[mBEEF] AgInSiTe4 (I-4, no. 82): atomic volume = 33.2 A^3/atom
[GGA-PBEsol] Hg2ZnSeTe2 (Cm, no. 8): formation energy per atom = -0.26 eV/atom
[GGA-PBEsol] Sr2Zn3CdO6 (C2, no. 5) (remark: doubtful): mean electronic dielectric constant ε∞ = 4.894, static refractive index n(0) averaged over directions = 2.212
[SevenNet-0 (machine-learned potential)] In5NAs3Sb (R3m, no. 160): C44 = 11.12 GPa, ν (Hill average) = 0.378, empirically estimated Vickers hardness = 1.905 GPa, longitudinal wave velocity of the polycrystalline aggregate = 3.390 km s⁻¹, transverse acoustic velocity vT in polycrystalline form = 1.502 km s⁻¹, Debye characteristic temperature from elastic data = 166.7 K
[GGA-PBEsol] Sr2ScAg3 (P4/mmm, no. 123): C33 = 77.03 GPa, C44 = 22.95 GPa, free-carrier plasma energy averaged over all directions = 4.214 eV, ħω_p,ab = 4.545 eV, Drude ħω_p (c-axis component) = 3.458 eV, direction-averaged ρλ = 13.24 10⁻¹⁶ Ω m²
[HSE06] SrTeF6 (C2/m) (remark: doubtful): orientationally averaged effective hole mass (harmonic average) = 1.232 m₀
[PET-OMAD-S+D3(BJ) (machine-learned potential)] chalcopyrite cadmium tin arsenide (remark: without LO-TO splitting): highest-frequency Γ mode without LO–TO splitting = 234 cm^-1
[LDA] BaPtTe (P-6m2, no. 187): DOS within ~0.2 eV of EF = 0.098 states/eV per atom